Crystal	Symmetry	Case	Functional	γ_surf [J/m2]
CsCaInBr6	P312	(11-20) surface, 7.2 Å film	r2SCAN+D4	0.2
In2PdSr2	No. 12	(010) slab, 8.8 Å slab	PET-MAD-S 1.6 (machine-learned potential)	0.7